First-principles data

- Y2C3N6 in C2/m, No. 12: LDA mean electronic relative permittivity 4.579, long-wavelength refractive index (mean over directions) 2.140